First-principles data

| crystal | case | theory | remark | result |
|---|---|---|---|---|
| α-cristobalite SiO$_{2}$(101) with 4.9 Q3 silanols (single Si-OH) per nm² | reaction Ta-O-H* + HfCl4 → Ta-O-HfCl3* + HCl (next cycle's ligand exchange; following O-H* + TaCl5 → O-TaCl4* + HCl and then O-TaCl4* + H2O → O-TaCl3(OH)* + HCl and then O-TaCl3(OH)* + H2O → O-TaCl2(OH)2* + HCl and then O-TaCl2(OH)2* + H2O → O-TaCl(OH)3* + HCl and then O-TaCl(OH)3* + H2O → O-Ta(OH)4* + HCl; the grafted Ta is bonded to one O and one OH of the surface), 1.63 nm² cell | ωB97M-V//r²SCAN+rVV10 | r2SCAN+rVV10 missed its lab check on barriers; a higher saddle may lie on the way | activation barrier relative to the adsorbed state 1.19 eV; transition-state energy relative to the separated reactants -1.02 eV; ΔE‡_rev (adsorbed products) 0.33 eV; overall barrier height, largest energy difference between any state and a later, higher one, counting desorption 1.19 eV |
| Si$_{0.5}$Ge$_{0.5}$(100)-(2×1):H (1 H per dimer atom) | reaction Ge-H* + HfCl4 → Ge-HfCl3* + HCl, 1.22 nm² cell | r²SCAN+rVV10 | this method missed its lab check on barriers; one random arrangement of the alloy | activation energy from the adsorbed state 1.45 eV; transition-state energy relative to the separated reactants 0.94 eV |
| H-covered GaN(0001), strained by −3.0% in its plane | reaction H* + H* → H2(g) (recombinative desorption) at two neighbouring top atoms (Ga-H and Ga-H), H on three top atoms in four, 0.99 nm² cell | RPBE//r²SCAN+rVV10 | r2SCAN+rVV10 missed its lab check on barriers | E$_{act}$ 2.41 eV; ΔE‡_rev (adsorbed products) 0.36 eV |
| amorphous HfO2 with 6.7 OH per nm² | reaction C4H7O2* + H* → nPrCOOH at a full inhibitor layer of butanoic acid (bound by nPrCOOH + OH* → C4H7O2* + H2O; 5.0 per nm²), 1.19 nm² cell | HSE06-D3(BJ)//r²SCAN+rVV10 | r2SCAN+rVV10 missed its lab check on layers' densities and losses; one patch of a glass that a learned potential made | ΔE‡ 1.47 eV; energy of reaction to the adsorbed products 1.46 eV; reaction energy ΔE, products fully separated 2.59 eV; desorption energy of the gaseous by-product 1.13 eV |
| (001)-(2×1) surface of Si, clean away from the reaction site | reaction PH* → P* + H* (decomposition of an adsorbed fragment; the group's H moves to a surface Si atom that is bonded to its site) bridging neighbouring atoms of two dimers in one row (Si and Si), 2.36 nm² cell | HSE06-D3(BJ)//r²SCAN+rVV10 | r2SCAN+rVV10 missed its lab check on barriers; a state with two lone dangling bonds may have a lower, spin-polarized form; other bonds change too; the path was followed in a higher electronic state; the surface rearranged as it relaxed | E$_{act}$, measured from the start of the reaction coordinate 1.10 eV; reverse barrier height E$_{b}$,rev 1.09 eV |
| (0001) surface of β-Si$_{3}$N$_{4}$ with 6.0 OH and 6.0 NH groups per square nanometre | reaction O-H* + Ru(acac)3 → O-Ru(acac)2* + Hacac (Ru(acac)3 = tris(acetylacetonato)ruthenium), 1.50 nm² cell | optB88-vdW//r²SCAN+rVV10 | r2SCAN+rVV10 missed its lab check on barriers; a lower, reacted state exists; the saddle covers only part of the step; the slab has a lower form | activation energy from the adsorbed state 0.99 eV |
| clean Ti(0001) | etch step CF4(g) → CF3 (on 3 Ti) + F (on 3 Ti) (CF4 breaking its C-F bond), 1.19 nm² cell | r²SCAN+rVV10 | not checked against measurements; r2SCAN+rVV10's magnetism here may be an artefact | activation barrier relative to the adsorbed state 0.82 eV; transition-state energy relative to the separated reactants 0.66 eV; transition-state energy relative to the final state, E$_{TS}$ − E$_{FS}$ 4.19 eV; E$_{a}$,overall (largest rise from any state to a later one) 0.82 eV |
| amorphous InGaZnO4 with 6.9 OH per nm² | reaction O-H* + O-ZrCl3* → (O)2ZrCl2* + HCl (later ligand exchange; following O-H* + ZrCl4 → O-ZrCl3* + HCl; the grafted Zr is bonded to one O and one OH of the surface), 1.16 nm² cell | rev-vdW-DF2//r²SCAN+rVV10 | r2SCAN+rVV10 missed its lab check on barriers; a higher saddle may lie on the way; a lower path may exist; no saddle was found; one patch of a glass that a learned potential made | E$_{act}$ 1.34 eV |
| clean Si$_{0.75}$Ge$_{0.25}$(001)-(2×1) surface | reaction SiH4(g) → SiH3* + H* (dissociative adsorption) at the two atoms of one dimer (bare Si and bare Si), 2.41 nm² cell | r²SCAN+rVV10 | this method missed its lab check on barriers; one random arrangement of the alloy | activation barrier relative to the adsorbed state 0.27 eV; transition-state energy relative to the separated reactants -0.14 eV; reverse barrier height E$_{b}$,rev 2.08 eV; E$_{a}$,overall (largest energy increase from any state to a later one) 0.27 eV |
| H-covered silicon (001) surface with 2×1 periodicity, apart from the reaction site, containing one subsurface As atom just under the reaction site | reaction Cl* + H* → HCl(g) (recombinative desorption) at neighbouring atoms of two dimers in one row (Si-Cl and Si-H), 2.36 nm² cell | RPBE//r²SCAN+rVV10 | r2SCAN+rVV10 missed its lab check on barriers | E$_{act}$ 1.77 eV; ΔE‡_rev (adsorbed products) 0.09 eV; overall barrier height, largest energy difference between any state and a later, higher one, counting desorption 1.77 eV |
| a-Al$_{2}$O$_{3}$ with an OH site density of 7.2 sites/nm² | reaction O-H* + MoOCl4 → O-MoOCl3* + HCl at a full inhibitor layer of acetylacetone (enol) (bound by Hacac + OH* → C5H7O2* + H2O; 3.6 per nm²), 1.11 nm² cell | optB88-vdW//r²SCAN+rVV10 | not checked against measurements; from a constrained structure, not a true saddle; one patch of a glass that a learned potential made; the adsorbed precursor is ionized, so this holds only at about one per cell; the slab has a lower form | activation energy from the adsorbed state 2.06 eV |
| GaN(0001) with H background coverage around the reaction site | reaction NH3(g) + CH3* → NH2* + CH4(g) (exchange with a surface group; the molecule's H atom bonds to the surface group's C atom, and the rest of the molecule stays on the surface) at a surface B atom next to Ga, H on three top atoms in four, a neighbouring Ga bears H, 1.05 nm² cell | ωB97M-V//r²SCAN+rVV10 | not checked against measurements | activation barrier relative to the adsorbed state 2.14 eV; transition-state energy relative to the separated reactants 0.18 eV; ΔE‡_rev (adsorbed products) 1.37 eV |
| clean TiN(100) surface | reaction Mo(MeCp)(CO)2(NO) → Mo(MeCp)(CO)(NO)* + CO* (Mo(MeCp)(CO)2(NO) = dicarbonyl(methylcyclopentadienyl)(nitrosyl)molybdenum), 1.16 nm² cell | RPBE//r²SCAN+rVV10 | r2SCAN+rVV10 missed its lab check on barriers | activation energy from the adsorbed state 1.29 eV; transition-state energy relative to the separated reactants 0.89 eV |
| otherwise H-covered Si(001)-2×1 | reaction SiH2Cl2(g) → SiH2Cl* + Cl* (dissociative adsorption; SiH2Cl goes to the P atom and Cl to the Si atom) at the two atoms of one dimer (bare Si and bare P), 2.36 nm² cell | HSE06-D3(BJ)//r²SCAN+rVV10 | r2SCAN+rVV10 missed its lab check on barriers; a barrierless path may exist; its electronic state is in doubt | activation barrier relative to the adsorbed state 0.99 eV; transition-state energy relative to the separated reactants 0.49 eV; reverse barrier height E$_{b}$,rev 1.45 eV; E$_{a}$,overall (largest energy increase from any state to a later one) 0.99 eV |
| bare Mo(110) | reaction H2O → OH* + H* (dissociative adsorption), 1.12 nm² cell | RPBE//r²SCAN+rVV10 | r2SCAN+rVV10 missed its lab check on barriers | activation barrier relative to the adsorbed state 0.54 eV; transition-state energy relative to the separated reactants 0.25 eV; reverse barrier height E$_{b}$,rev 1.68 eV |
| clean Ir(111) | reaction BuSH → C4H9S* + H* (by C-H scission; BuSH = butanethiol), 1.02 nm² cell | rev-vdW-DF2//r²SCAN+rVV10 | r2SCAN+rVV10 missed its lab check on barriers | activation energy from the adsorbed state 0.78 eV; transition-state energy relative to the separated reactants -0.87 eV |